First-principles data

## monoclinic hafnium oxide, S–F defect pair (SO–FO), charge 0, spin 1/2, on the O site with 3 Hf at a mean 2.08 Å and the O site with 3 Hf at a mean 2.08 Å, about C1 symmetry, nucleus: Hf with 7 O at 2.05 to 2.27 Å, 3.49 Å from the atom with the most spin
PBEsol on HSE06 geometries results
remark: this charge is never the stable one
local spin population from Voronoi analysis: 0.016 electrons

## 3C-SiC (space group F-43m), Mn on Si's site, 3C polytype, charge -2, spin 5/2, about Td symmetry, nucleus: Si with 4 C at 1.82 to 1.90 Å, 3.08 Å from the atom with the most spin, mean of 12 alike
PBEsol on HSE06 geometries results
local spin population from Voronoi analysis: 0.031 electrons